We ran r²SCAN on a (110) slab of orthorhombic YGa intermetallic (space group #63) (Y termination above Ga) and found that its displacement of surface yttrium atoms away from the middle of the slab is -0.34 angstrom.

We ran r2SCAN+U on a (112) slab of monoclinic sodium chromium oxide (NaCr3O8) (space group #12) (O termination above O) and found that its displacement of surface oxygen atoms away from the middle of the slab is 0.03 angstrom.

We ran r2SCAN+rVV10 on the (100) surface of AsPO4 (space group Pnma) (ending in O (out of PO) over P (out of PO) and 2 O) and found that its displacement of surface oxygen atoms away from the middle of the slab is -0.17 angstrom.

When the (10-11) surface of hexagonal FeGe (space group P6/mmm) (ending in half a plane of Fe over Ge) is calculated with r²SCAN, the displacement of surface iron atoms away from the middle of the slab is -0.18 angstrom.

We ran r²SCAN on a (001) slab of tetragonal LaAu2GaSn intermetallic (space group #129) (half a layer of Au termination above Sn) and found that its displacement of surface gold atoms away from the middle of the slab is -0.70 angstrom.

When a (110) slab of tetragonal Ca5MgZn2 intermetallic (space group #140) (half a layer of Ca2Mg2 termination above 2 Ca) is calculated with r²SCAN, the displacement of surface calcium atoms away from the middle of the slab is -0.09 angstrom and the displacement of surface magnesium atoms away from the middle of the slab is -0.07 angstrom.

When a (001) slab of tetragonal silver zinc gallium selenide (AgZn2GaSe4) (space group #121) (half a layer of Zn termination above 2 Se) is calculated with r²SCAN, the displacement of surface zinc atoms away from the middle of the slab is -1.29 angstrom.

We ran r²SCAN on a (110) slab of cubic HfTaCr4 intermetallic (space group #216) (half a layer of Cr termination above HfTaCr2) and found that its displacement of surface chromium atoms away from the middle of the slab is -0.28 angstrom.

We ran r²SCAN on the (100) surface of B2 MgAg (space group Pm-3m) (ending in half a plane of Ag over Mg) and found that its displacement of surface silver atoms away from the middle of the slab is -0.16 angstrom.

We ran r2SCAN+rVV10 on the triclinic KAlH4P4O14(-122) surface (space group #2) (H (out of HPO) termination above HO2 (out of HPO6), HPO, PO4 (out of HPO6), KAl, HPO6, PO (out of HPO) and HPO) and found that its displacement of surface hydrogen atoms away from the middle of the slab is -0.05 angstrom.

We ran r2SCAN+U on a (11-20) slab of rhombohedral iron aluminum fluoride (FeAlF6) (space group #148) (F termination above F, F and FeAl) and found that its displacement of surface fluorine atoms away from the middle of the slab is 0.25 angstrom.

When the (001) surface of BaIn2P2 (space group P21/m) (ending in Ba over In) is calculated with r2SCAN+rVV10, the displacement of surface barium atoms away from the middle of the slab is -0.14 angstrom.

When the (001) surface of TiCuSi (space group Pnma) (ending in Cu over Si) is calculated with r²SCAN, the displacement of surface copper atoms away from the middle of the slab is -0.09 angstrom.

When a (10-11) slab of hexagonal YNb6Sn6 intermetallic (space group #191) (2 Sn termination above 3 Nb) is calculated with r²SCAN, the displacement of surface tin atoms away from the middle of the slab is 0.00 angstrom.

When the orthorhombic bismuth selenide(100) surface (space group #62) (Se termination above Bi) is calculated with r2SCAN+rVV10, the displacement of surface selenium atoms away from the middle of the slab is 0.12 angstrom.

When a (110) slab of tetragonal nickel iridium oxide (NiIrO4) (space group #109) (2 O termination above NiIr) is calculated with r²SCAN, the displacement of surface oxygen atoms away from the middle of the slab is 0.15 angstrom.

We ran r²SCAN on the half-Heusler TaRhSn(110) surface (TaRhSn termination above TaRhSn) and found that its displacement of surface tantalum atoms away from the middle of the slab is -0.17 angstrom, its displacement of surface rhodium atoms away from the middle of the slab is -0.12 angstrom and its displacement of surface tin atoms away from the middle of the slab is 0.26 angstrom.

When the half-Heusler titanium nickel tin(100) surface (half a layer of Ni termination above TiSn) is calculated with r²SCAN, the displacement of surface nickel atoms away from the middle of the slab is -0.24 angstrom.

When a (100) slab of tetragonal RuSn2 intermetallic (space group #140) (Sn termination above Ru) is calculated with r²SCAN, the displacement of surface tin atoms away from the middle of the slab is 0.05 angstrom.

When the rhombohedral Y6AsO12(21-31) surface (space group #148) (O termination above O and 2 O) is calculated with r²SCAN, the displacement of surface oxygen atoms away from the middle of the slab is -0.24 angstrom.

When a (001) slab of monoclinic strontium scandium molybdenum oxide (Sr4ScMoO8) (space group #10) (2 O termination above 2 Sr) is calculated with r2SCAN+U, the displacement of surface oxygen atoms away from the middle of the slab is -0.05 angstrom.

We ran r2SCAN+rVV10 on a (010) slab of monoclinic copper mercury indium telluride (CuHgInTe3) (space group #8) (CuHgInTe3 termination above CuHgInTe3) and found that its displacement of surface copper atoms away from the middle of the slab is -0.57 angstrom, its displacement of surface mercury atoms away from the middle of the slab is -0.59 angstrom and its displacement of surface indium atoms away from the middle of the slab is -0.55 angstrom.

We ran r²SCAN on a (11-20) slab of rhombohedral strontium zinc rhodium oxide (Sr3ZnRhO6) (space group #167) (2 Sr termination above 2 O) and found that its displacement of surface strontium atoms away from the middle of the slab is -0.21 angstrom.

When the (101) surface of Zn2SnSe4 (space group I-42m) (ending in Se over Zn) is calculated with r2SCAN+rVV10, the displacement of surface selenium atoms away from the middle of the slab is 0.09 angstrom.

When a (001) slab of orthorhombic MoPt2 intermetallic (space group #71) (Pt termination above Mo) is calculated with r²SCAN, the displacement of surface platinum atoms away from the middle of the slab is -0.07 angstrom.

We ran r²SCAN on a (010) slab of orthorhombic platinum silicide (Pt3Si) (space group #62) (Pt termination above PtSi) and found that its displacement of surface platinum atoms away from the middle of the slab is -0.18 angstrom.

When a (11-20) slab of rhombohedral silver copper oxide (Ag3CuO2) (space group #166) (half a layer of Ag termination above AgCuO2) is calculated with r²SCAN, the displacement of surface silver atoms away from the middle of the slab is -1.03 angstrom.

We ran r²SCAN on a (101) slab of orthorhombic Ca2MgPt2 intermetallic (space group #71) (half a layer of Mg termination above Ca) and found that its displacement of surface magnesium atoms away from the middle of the slab is -0.06 angstrom.

When the (100) surface of TaNiB2 (space group Pnma) (ending in half a plane of Ni over Ta) is calculated with r²SCAN, the displacement of surface nickel atoms away from the middle of the slab is -0.05 angstrom.

When a (201) slab of orthorhombic scandium platinum silicide (Sc2Pt3Si2) (space group #55) (Si termination above Sc) is calculated with r²SCAN, the displacement of surface silicon atoms away from the middle of the slab is -0.01 angstrom.

When a (10-11) slab of rhombohedral calcium nickel boride (CaNi12B6) (space group #166) (half a layer of Ca termination above 2 Ni) is calculated with r²SCAN, the displacement of surface calcium atoms away from the middle of the slab is -0.21 angstrom.

We ran r²SCAN on the triclinic BaRh2(P2O7)2(010) surface (space group #2) (half a layer of Ba termination above O) and found that its displacement of surface barium atoms away from the middle of the slab is -0.15 angstrom.